Within r2SCAN+rVV10, the reaction Si2Cl6 → SiCl3* + SiCl3* (dissociative adsorption; SiCl3 = trichlorosilyl) on bare GaN(10-10) (0.99 nm² supercell) is found to have a d(Si–N) of the new bond in the product of 1.70 Å and a d(Si–Ga) of the new bond in the product of 2.59 Å.

Within r2SCAN+rVV10//rev-vdW-DF2, SiHI2 adsorbed on Si-terminated CoSi2(111) precovered with 3.6 CO per nm² (1.12 nm² cell) (remark: the same calculation in rev-vdW-DF2 missed its lab check on clean surfaces) is found to have an energy of formation from HI(g), SiH₄(g) and H₂(g) of -2.54 eV.

A Hᵢ-F_O pair in ferroelectric orthorhombic hafnia (charge -1, spin 1/2, on the O site with 3 Hf at a mean 2.10 Å, about C1 symmetry, nucleus: Hf with 7 O at 2.03 to 2.26 Å, 5.88 Å from the atom with the most spin) was studied in PBEsol on HSE06 geometries (remark: hardly checked against measurements for such a metal; this charge is never the stable one; the electron may be partly the host's own; the orbital term is left out, and may be large; the isotropic part lacks core polarization), where its isotropic hyperfine coupling constant of ¹⁷⁷Hf equals 27.9 MHz and its axial part (A∥ − A_iso)/2 of the ¹⁷⁷Hf hyperfine tensor equals 0.49 MHz.

Within DFT-HSE06, a W_In-Li_Zn pair in IGZO (InGaZnO₄) (P2/m) (Ga and Zn ordered in rows, charge +1, spin 1/2, on the In site with 6 O at a mean 2.19 Å, about C1 symmetry, nucleus: O with 1 W at 2.04 Å, 1 Zn at 2.05 Å and 2 In at 2.19 to 2.24 Å, 2.04 Å from the atom with the most spin) (remark: sensitive to the k-mesh) is found to have a smallest-magnitude principal value of the ¹⁷O hyperfine tensor of 0.49 MHz, a principal component of A(¹⁷O) with the second-largest magnitude of -0.74 MHz, an oxygen-17 hyperfine interaction tensor eigenvalue farthest from zero of -14.8 MHz and a core spin-polarisation contribution to A_iso(¹⁷O) of 2.01 MHz.

A Mo_Ti center in tetragonal STO (I4/mcm) (charge +1, spin 1/2, about C1 symmetry, nucleus: Ti with 6 O at 1.89 to 2.02 Å, 3.92 Å from the atom with the most spin) was studied in r2SCAN on HSE06 geometries (remark: hardly checked against measurements for such a metal; some of the distortion may be the host's own; in a test radical the isotropic part was over 25% off the all-electron value), where its ⁴⁷Ti isotropic hyperfine coupling constant equals 1.26 MHz and its dipolar hyperfine constant T for ⁴⁷Ti (A∥ = a_iso + 2T) equals 0.75 MHz.

Within rev-vdW-DF2//r2SCAN+rVV10, the reaction I(g) → I(surface) on rearranged form of bare C54-TiSi₂(001), after adsorbing 7.7 I per nm² (1.57 nm² surface cell) (remark: not checked against measurements; a rebuilt layer, which a real surface needn't reach) is found to have a coverage-averaged reaction energy, 0 → this coverage of -2.67 eV.

Within DD-PBE0 on HSE06 geometries, Si on La's site next to Y on La's site in hexagonal La2O3 (P-3m1) (charge 0, spin 1/2, about Cs symmetry, nucleus: Y with 7 O at 2.19 to 2.96 Å and 1 Si at 3.19 Å, part of the defect and with the most spin) (remark: this charge is never the stable one; the isotropic part lacks core polarization) is found to have a ⁸⁹Y Fermi contact coupling a_iso of -17.5 MHz and an anisotropic ⁸⁹Y hyperfine parameter b (A∥ = a + 2b) of -1.02 MHz.

The reaction 1/2 I2(g) → I(surface) on I-adsorbed Si(100) (θ = 3.4 I/nm², clean starting surface: p(2×2), buckled dimers) (1.18 nm² surface cell) was studied in (RPA+rSE)@PBEsol//r2SCAN+rVV10 (remark: r2SCAN+rVV10 missed its lab check on metals), where its coverage-averaged reaction energy, 0 → this coverage equals -1.96 eV.

Within r2SCAN on HSE06 geometries, B on Mg's site next to Na on Mg's site in MgO (Fm-3m) (charge +1, spin 1/2, about C1 symmetry, nucleus: O with 5 Mg at 2.02 to 2.06 Å, 3.14 Å from the atom with the most spin) is found to have a ¹⁷O quadrupole coupling constant of 0.76 MHz and a spin-up minus spin-down electron count in the atom's Voronoi cell of 0.043 electrons.

The etch step (*O)3Si(OSi(CH3)3) + HCl(g) → (*O)3SiCl + Si(CH3)3(OH)(g) (HCl replacing OSi(CH3)3) on amorphous SiO₂ terminated by -OSi(CH₃)₃ at 2.1 nm⁻² and -OH at 2.1 nm⁻² (Si site, reactant r(Si-O) = 1.59, 1.61, 1.65, 1.65 Å, rupture of the 1.59 Å bond, A_cell = 1.45 nm²) was studied in HSE06-D3(BJ)//r2SCAN+rVV10 with a ωB97M-V cluster correction (remark: r2SCAN+rVV10 missed its lab check on barriers; a higher saddle may lie on the way; one patch of a glass that a learned potential made; one site of one small amorphous model; the saddle covers only a later part of the step; the saddle covers only part of the step), where its reverse activation barrier with respect to the adsorbed final state equals 0.84 eV.

Within HSE06 on r2SCAN geometries, a Ga atom (neighbours O at 1.84, 1.89 and 1.91 Å; H at 1.55 Å; nearest metal Zn at 2.95 Å; 1.55 Å from the defect) at an O vacancy holding one H (charge +1; as H on metal; the missing O was bonded to 1 In and 2 Ga; nearest metals Ga at 1.8 Å, Ga at 2.2 Å, In at 3.3 Å, In at 3.4 Å and Ga at 3.5 Å) in amorphous indium gallium zinc oxide with an atomic ratio of In:Ga:Zn = 1:2:1 (remark: such values missed their lab check; a learned potential made the glass) is found to have a C_Q (e²qQ/h) of ⁷¹Ga of -29.8 MHz and an asymmetry parameter of the nuclear quadrupole interaction of 0.18.

Within DFT-r2SCAN, an O atom (bonded to 2 In, 1 Ga and 1 Zn; 2.83 Å from the defect) at interstitial H (charge +1; as a hydroxyl; nearest metals Zn at 2.5 Å, Ga at 2.6 Å, In at 2.6 Å, Ga at 2.8 Å and Ga at 2.8 Å) in amorphous In-Ga-Zn oxide (In:Ga:Zn = 1:4:1) (remark: not checked against measurements; a learned potential made the glass; includes a lasting rearrangement of the glass; without the cell's charged background, about 0.2 eV higher per unit of positive charge; with the core hole its sign may differ) is found to have a ΔEB(O 1s, initial state) with respect to the pristine-film O average of -0.40 eV and an O 1s BE shift (initial state only, same atom, defective minus pristine) of -0.02 eV.

AlI₃ adsorbed on the Al/Ir-terminated (110) surface of IrAl precovered with Al at 3.9 nm⁻² (surface cell area 1.02 nm²) was studied in RPBE//rev-vdW-DF2 (remark: the same calculation in rev-vdW-DF2 missed its lab check on clean surfaces; it may split as it lands), where its adsorption energy, with more negative values meaning stronger binding equals -1.81 eV and its coverage-induced change in adsorption energy from the clean surface (positive if weaker) equals 0.15 eV.

Within DFT-HSE06, polar orthorhombic (Pca21) Hf0.75Zr0.25O2 with Ti on 6.25% of the cation sites (stress-free, one quasi-random Hf23Zr7Ti2O64 cell) (remark: not checked against measurements) is found to have an arithmetic mean of the Voigt and Reuss bulk moduli of 180 GPa and a Hill shear modulus, GH of 107 GPa.

Within r2SCAN with semicore states, a Ga atom (bonded to 4 O at 1.84 to 1.90 Å) (the higher in coupling of 2 such) in amorphous indium gallium zinc oxide with an atomic ratio of In:Ga:Zn = 2:3:1 (defect-free quenched configuration #6) (remark: such values missed their lab check; a learned potential made the glass) is found to have a C_Q (e²qQ/h) of ⁷¹Ga of 15.6 MHz.

An In atom (bonded to 6 O; 3.61 Å from the defect) at an O vacancy holding one H (charge +1; as H on metal; the missing O was bonded to 4 In; nearest metals In at 2.0 Å, In at 2.3 Å, In at 2.4 Å, In at 2.5 Å and In at 3.3 Å) in a-In-Ga-O (cation ratio In:Ga = 2:1) was studied in LAK on r2SCAN geometries (remark: such values missed their lab check, which had only other elements; a learned potential made the glass; includes a lasting rearrangement of the glass), where its ¹¹⁵In quadrupolar coupling constant C_Q equals -156 MHz.

Si substituting for Hf near the interface of orthorhombic-phase Hf₀.₅Zr₀.₅O₂(100) on amorphous SiO₂ (d = 0.1 Å from interface 1 into a-SiO₂, local coordination 6 × O) was studied in DFT-HSE06 (remark: one site in one model), where its net spin moment, q = -2 equals 0.00 μ_B, its d(Si–O), shortest bond of the Si atom, q = -2 equals 1.601 Å and its intrinsic atomic orbital (IAO) partial charge of Si in charge state -2 equals 1.32 e.

Within optB88-vdW//rev-vdW-DF2, the reaction Ni(CH2CHCH2)(Cp)* → Ni(CH2CHCH2)* + (Cp)* on Al-terminated NiAl(100) (remark: this method puts whole depositions too far uphill) is found to have a reaction energy relative to isolated adsorbed species, without coadsorbate interactions of -1.22 eV.

CH₃CHCH₂/Rh(100) was studied in rev-vdW-DF2 (remark: this method missed its lab check), where its adsorption energy, with more negative values meaning stronger binding equals -1.43 eV and its formation energy relative to CH₄(g) and H₂(g) equals 1.40 eV.

The recoil ejection of Si(OH) from the surface of Si₀.₅Ge₀.₅(100) with OH on each dimer's Si and H on its Ge, alternating sides along the row (individual trajectory after a 7.605 eV surface-normal kick toward the vacuum on Si(OH) as a whole, linked to the slab by 3 Si–Ge bonds, its Si located 2.10 Å below the uppermost atom, 1.22 nm² cell at 0 K) was studied in r2SCAN molecular dynamics, where its magnetic moment summed over the atomic spheres of the Si(OH) at 10.3 fs equals 0.00 μ_B, its magnetic moment summed over the atomic spheres of the Si(OH) at 19.3 fs equals 0.00 μ_B, its magnetic moment summed over the atomic spheres of the Si(OH) at 32.8 fs equals 0.00 μ_B, its magnetic moment summed over the atomic spheres of the Si(OH) at 47.8 fs equals 0.00 μ_B, its magnetic moment summed over the atomic spheres of the Si(OH) at 64.3 fs equals 0.00 μ_B and its magnetic moment summed over the atomic spheres of the Si(OH) at 83.8 fs equals 0.13 μ_B.

Within HSE06 on r2SCAN geometries, an O atom (bonded to 4 Zn; to 5 Zn without the defect; 2.79 Å from the defect) at an O vacancy (charge +2; the missing O was bonded to 1 Ga and 3 Zn; nearest metals Zn at 2.0 Å, Zn at 2.1 Å, Zn at 2.1 Å, Ga at 2.5 Å and Zn at 3.2 Å) in amorphous indium gallium zinc oxide with an atomic ratio of In:Ga:Zn = 1:3:6 (remark: such values missed their lab check; a learned potential made the glass) is found to have a ¹⁷O QCC (C_Q) of 3.37 MHz.

Within rev-vdW-DF2//r2SCAN+rVV10, the reaction Zr* + 4 F* + 2 Htfac(g) → Zr vacancy + ZrF2(tfac)2(g) + 2 HF(g) (tfac = trifluoroacetylacetonate) at a top Zr atom (originally bonded to 6 F) on β-phase ZrF₄(100) (1.54 nm² surface cell) (remark: r2SCAN+rVV10 missed its lab check on which materials etch) is found to have an overall reaction energy per atom removed of 2.36 eV.

the aqueous cleavage of the Hf-O bond of Hf(OH)3-OHf(OH)3 (a cluster model of HfO2) by H3PO4 (2 further explicit waters, etchant at 1 mol/L, a path on which the metal first binds the new group) was studied in LC-ωPBE-D3(BJ)/SMD//B3LYP-D4 (remark: this method missed its lab check; in ωB97M-V/SMD it lies below a neighboring minimum, so is no barrier from that side; includes the metal's uptake of water; the metal may hold too few waters; forms with a further bridge, which can be much lower, were left out), where its Gibbs free energy of the second transition state (H transfer) relative to the separated reactants at 25 °C equals -88.0 kJ mol⁻¹ and its G_rel (TS4, Hf-O formation, 25 °C, zero at separated reactants) equals -138.7 kJ mol⁻¹.

thermal ALD of Ir on Ir(111) from IrH(PF3)4, then H2O2 (doses: 10 Pa for 2 s then 100 Pa for 10 s, with 5 s purges) was studied in a mean-field microkinetic model on optB88-vdW//rev-vdW-DF2 (worse than guessing on published processes) (remark: this model missed its lab check; self-limited growth), where its net number of Ir atoms deposited per unit area per cycle at 300 °C equals 2.2 atoms/nm².

A Li_Ga-F_O pair in beta-gallium(III) oxide (charge 0, spin 1/2, on the Ga site with 4 O at a mean 1.84 Å and the O site with 3 Ga at a mean 1.91 Å, about C1 symmetry, nucleus: Ga with 4 O at 1.82 to 1.86 Å, 3.31 Å from the atom with the most spin) was studied in DFT-HSE06 (remark: the isotropic part lacks core polarization), where its principal value of A(⁶⁹Ga) closest to zero equals -13.9 MHz, its intermediate-magnitude principal value of the ⁶⁹Ga hyperfine tensor equals -15.2 MHz and its ⁶⁹Ga A-tensor eigenvalue of largest magnitude equals -15.5 MHz.

An ordered monolayer of the sulfonic acid C10H5F17O3S (R-SO3H → RSO3* + H*, R = 1H,1H,2H,2H-perfluorodecyl, H* on a surface anion) on adsorbate-free AlN(101̄0) (areal density 2.16 nm⁻², 1-molecule supercell) was studied in rev-vdW-DF2 (remark: this kind of calculation missed its lab check; such changes were mostly too negative), where its Φ_coated − Φ_uncoated (step in E_vac at zero band bending) equals -0.48 eV.

Within ωB97X-D3(BJ), the gas-phase ligand exchange Sc(MeCp)3 + AlCl3 → Sc(MeCp)2Cl + Al(MeCp)Cl2 is found to have an entropy of reaction at 298 K and 1 bar of 30.3 J/(mol K) and a ΔZPE_rxn of 0.6 kJ mol⁻¹.

Within DFT-r2SCAN, an Er_Al center in normal spinel magnesium aluminate (remark: this charge state isn't settled) is found to have a closest erbium–oxygen distance, charge state +1 of 2.10 Å and an Er dopant offset from the lattice site at q = +1 of 0.02 Å.

Within ωB97M-V/SMD//B3LYP-D4 with no outer waters, [TiCl₃(H₂O)₃] in water (oct., spin mult. 2) is found to have a HOMO energy of -8.582 eV, a LUMO energy (may be a diffuse state) of 0.105 eV, a continuum solvation energy of -142.6 kJ mol⁻¹ and a molecular electric dipole moment of 10.80 D.

Within r2SCAN+rVV10, (Y, F)-codoped Hf₀.₅Zr₀.₅O₂ in the antipolar Pbca structure (3.12% cation and 1.56% anion substitution, respectively) (zero external stress, random alloy modelled by one Zr₁₆Hf₁₅YO₆₃F SQS) is found to have an effective coordination number of Y of 7.0, a mean bond length around Y of 2.247 Å, an effective coordination number of Hf of 6.9, a mean bond length around Hf of 2.135 Å, an effective coordination number of Zr of 6.8 and a mean bond length around Zr of 2.149 Å.

A Ga atom (neighbours O at 1.85, 1.86, 1.90 and 2.21 Å; H at 1.67 Å; nearest metal Ga at 2.94 Å; 1.67 Å from the defect) at an O vacancy holding two H (charge 0; as two H on metals; the missing O was bonded to 3 Ga; nearest metals Ga at 1.9 Å, Ga at 1.9 Å, Ga at 2.1 Å, Ga at 3.1 Å and Ga at 3.6 Å) in amorphous In-Ga oxide (In:Ga = 1:5) was studied in HSE06 ΔSCF on r2SCAN geometries (remark: not checked against measurements; a learned potential made the glass), where its gallium 2p core-level binding energy minus its mean value in the film without defects equals -0.19 eV.

An O atom (bonded to 2 Ga and 1 Zn at 1.83 to 2.05 Å) in amorphous Ga-Zn oxide (Ga:Zn = 1:1) (defect-free, quenched sample 3) was studied in r2SCAN with semicore states (remark: such values missed their lab check; a learned potential made the glass), where its ¹⁷O QCC (C_Q) equals 5.04 MHz.